Computed values

r²SCAN predicts that an O atom (bonded to 2 In and 1 Ga; 3.11 Å from the defect) at interstitial H (charge -1; as H on metal; nearest metals Zn at 1.7 Å, Zn at 2.0 Å, In at 2.4 Å, In at 2.8 Å and Ga at 3.6 Å) in a-In–Ga–Zn–O with cation ratio In:Ga:Zn = 2:3:1 (remark: such values missed their lab check; a learned potential made the glass; usually not the lowest form at this charge; includes a lasting rearrangement of the glass) has an oxygen-17 quadrupolar coupling C_Q of 5.72 MHz and an electric field gradient asymmetry parameter of 0.36. LAK on r2SCAN geometries gives an O atom (bonded to 3 In and 1 Zn; 2.86 Å from the defect) at an O vacancy (charge +2; the missing O was bonded to 2 In and 1 Zn; nearest metals Zn at 1.5 Å, In at 2.1 Å, Zn at 2.7 Å, In at 2.9 Å and Zn at 3.1 Å) in amorphous indium zinc oxide with an atomic In:Zn ratio of 2:1 (remark: such values missed their lab check; a learned potential made the glass) an oxygen-17 quadrupolar coupling C_Q of 1.53 MHz. HSE06 on r2SCAN geometries gives an O atom (bonded to 3 Ga; 2.84 Å from the defect) at interstitial H (charge +1; as a hydroxyl; nearest metals Ga at 2.4 Å, Ga at 2.4 Å, Ga at 2.8 Å, Ga at 3.0 Å and Ga at 3.3 Å) in amorphous Ga2O3 (remark: such values missed their lab check; a learned potential made the glass) an oxygen-17 quadrupolar coupling C_Q of 4.39 MHz. HSE06 on r2SCAN geometries predicts that an O atom (bonded to 1 In and 3 Zn; to 2 In and 2 Zn without the defect; 3.91 Å from the defect) at an O vacancy holding one H (charge -1; as H on metal; the missing O was bonded to 1 In and 3 Zn; nearest metals Zn at 1.7 Å, In at 1.8 Å, Zn at 2.2 Å, Zn at 2.5 Å and Zn at 3.5 Å) in a-In–Ga–Zn–O with cation ratio In:Ga:Zn = 1:1:2 (remark: such values missed their lab check; a learned potential made the glass; it may ionize in a larger cell; metals trap two of the electrons, and in HSE06 such forms are almost never as stable as charge +1) has an oxygen-17 quadrupolar coupling C_Q of -2.47 MHz. LAK on r2SCAN geometries gives an O atom (of a hydroxyl; neighbours Ga at 2.05 Å (which has 5 O), Zn at 2.15 Å (4 O), In at 2.33 Å (5 O); H at 0.972 Å; 0.97 Å from the defect) at interstitial H (charge +1; as a hydroxyl; nearest metals Ga at 2.4 Å, Zn at 2.6 Å, In at 2.7 Å, Ga at 3.2 Å and Zn at 3.3 Å) in a-InGaZnO4 (low density, 4.75 g/cc) (remark: such values missed their lab check; a learned potential made the glass; includes a lasting rearrangement of the glass) an oxygen-17 quadrupolar coupling C_Q of -5.83 MHz and an electric field gradient asymmetry parameter of 0.56. HSE06 on r2SCAN geometries gives an O atom (bonded to 2 Ga and 1 Zn at 1.84 to 2.08 Å) in amorphous In-Ga-Zn oxide (In:Ga:Zn = 1:4:1) (defect-free, quenched sample 4) (remark: such values missed their lab check; a learned potential made the glass) an oxygen-17 quadrupolar coupling C_Q of 5.25 MHz. HSE06 on r2SCAN geometries predicts that an O atom (bonded to 3 Ga; 2.89 Å from the defect) at an O vacancy (charge 0; the missing O was bonded to 3 Ga; nearest metals Ga at 1.4 Å, Ga at 1.6 Å, Ga at 2.6 Å, Ga at 3.3 Å and Ga at 3.3 Å) in amorphous Ga-Zn oxide (Ga:Zn = 5:1) (remark: such values missed their lab check; a learned potential made the glass; includes a lasting rearrangement of the glass) has an oxygen-17 quadrupolar coupling C_Q of 6.31 MHz. HSE06 on r2SCAN geometries predicts that an O atom (bonded to 3 Ga and 1 Zn; 3.51 Å from the defect) at an O vacancy holding two H (charge 0; as two H on metals; the missing O was bonded to 2 Ga and 1 Zn; nearest metals Ga at 1.7 Å, Zn at 1.8 Å, Ga at 2.1 Å, Ga at 3.0 Å and Ga at 3.3 Å) in amorphous gallium zinc oxide with an atomic Ga:Zn ratio of 2:1 (remark: such values missed their lab check; a learned potential made the glass) has an oxygen-17 quadrupolar coupling C_Q of 2.69 MHz.